Calculated properties

Formula  Space group  System  Method  Remark  Result  expt.
(11-20)-oriented rhombohedral IrRuSi4 surface  R-3m, #166  5.7 Å thick  LDA  -  density of electronic states g(E) within roughly 0.2 eV on either side of the Fermi level 0.495 states/eV per atom  -
cubic Co2Ta4N  Fd-3m, #227  neutral boron interstitial defect, pure-element reservoirs, 28-atom supercell  vdW-DF-cx  doubtful: it includes the strain energy of another functional's geometry  formation enthalpy 0.14 eV  -
(110)-oriented tetragonal NbTiCN surface  P4/mmm, #123  4.3 Å thick  r²SCAN  -  E_vac − EF 2.95 eV  -
TaNbC2  -  (10-10) film, about 8 Å thick, with Ge for the outermost C  r²SCAN  -  E_vac − EF 5.20 eV  -
orthorhombic AlGaNP  Pmm2, #25  neutral phosphorus vacancy defect, 32 atoms per supercell  PBE  doubtful  density of electronic states g(E) within roughly 0.4 eV on either side of the Fermi level 0.149 states/eV per atom  -
lithium aluminide (LiAl)  -  (110) slab, thickness t ≈ 11 Å  PBE  -  cell parameter a 4.501 Å; cell length b 6.366 Å; average nearest-neighbor distance 2.722 Å; thickness between the outermost atoms 9.330 Å  -
GeCSi6  R3  -  r²SCAN  -  density of electronic states g(E) within roughly 0.4 eV on either side of the Fermi level 0.120 states/eV per atom  -
hexagonal Ti2Zr3Si3  P63/mcm, #193  neutral zirconium vacancy defect, 32 atoms per supercell  PBE  -  density of electronic states g(E) within roughly 0.4 eV on either side of the Fermi level 0.656 states/eV per atom  -
(010)-oriented orthorhombic AlGa2As2Sb surface  Imm2, #44  4.1 Å thick  PBEsol+D3(BJ)  -  E_vac − E_VBM 4.99 eV  -
TiNbO4  Cmmm  -  PBEsol  -  density of electronic states g(E) within roughly 0.2 eV on either side of the Fermi level 0.577 states/eV per atom  -
cubic lithium zinc nitride (LiZnN)  F-43m, #216  (110) facet, 10.3 Å thick  PBE+D3(BJ)  doubtful: it includes the strain energy of another functional's geometry  surface energy γ 1.60 J/m²  -
Li2TaNbO6  R3  -  TPSS  doubtful: it includes the strain energy of another functional's geometry  ΔE_mix vs. R3c LiNbO3 and R3c LiTaO3 1.581 meV per atom  -
hexagonal Mo3WTe8  P-6m2, #187  neutral tellurium vacancy defect (site 4 of 4), 36 atoms per supercell  vdW-DF-cx  -  total spin moment ms of the cell 2 μB; maximum local spin moment 0.623 μB  -
tetragonal AlGa4P5  I-4m2, #119  -  PBEsol  -  C13 61.54 GPa; C33 133.7 GPa; C44 65.51 GPa; νH 0.249; HV (empirical estimate) 7.771 GPa; longitudinal wave speed cL in a polycrystal 6.371 km/s  -
Zr2SiGe  P21/m  (010) surface, 7.7 Å film  LDA  doubtful: it includes the strain energy of another functional's geometry  surface energy γ 2.02 J/m²  -
hexagonal dicalcium stannide (Ca2Sn)  P63/mmc, #194  -  PBE  -  enthalpy of formation -0.65 eV per atom  -
monoclinic AlGa3InN5  Cm, #8  neutral gallium vacancy defect (site 1 of 3), 30 atoms per supercell  HSE06@PBE  -  calculated highest occupied to lowest unoccupied eigenvalue gap 0.718 eV; total spin moment ms of the cell 3 μB; maximum local spin moment 0.230 μB  -
rock-salt hafnium(IV) carbide  -  chlorine substitutional on carbon, 1 of 16 replaced  PBE  -  substitutional energy 0.79 eV  -
orthorhombic GaCrS2Br2  Pmm2, #25  two-dimensional structure, layer count 1  PBE  doubtful  E_vac − E_VBM 6.10 eV  -
orthorhombic scandium monogermanide (ScGe)  Cmcm, #63  (010) facet, 10.1 Å thick  LDA  doubtful: it includes the strain energy of another functional's geometry  surface energy γ 1.20 J/m²  -
orthorhombic Sn3CuO4  Pmm2, #25  two-dimensional structure, 2 monolayers  r²SCAN+rVV10  doubtful  E_vac − EF 4.88 eV  -
C54 TiSi2  Fddd  (001) surface, 6.4 Å film  AM05  -  density of electronic states g(E) within roughly 0.2 eV on either side of the Fermi level 0.865 states/eV per atom  -
(110)-oriented rock-salt lithium chloride surface  Fm-3m, #225  8.9 Å thick  HSE06@PBE  -  calculated lowest direct band-gap energy E_dir 6.256 eV  bulk LiCl (Fm-3m): band gap 9.33 eV
trigonal Si3Ge2Sn  P3m1, #156  -  PBEsol  -  bulk elastic modulus 73 GPa  -